Computed values

At the r²SCAN on r²SCAN+rVV10 geometries level, a surface W atom (bonded to 10 W, and to Cl of the adsorbate; level with the adsorbate-free surface's top heavy atom; one of 7 alike) beside reacted SiCl4 (split into ClSi (on W) and 3 × Cl (on W)) on pristine W(110) (at a coverage of 0.88/nm²) (remark: other products may be lower) shows a Bader charge of W (ground state) of 0.16 e, a Bader charge of W (with the core hole, counting its charge) of -0.42 e and a range of the initial-state W 4f7/2 shifts over the like atoms (highest less lowest) of 0.10 eV.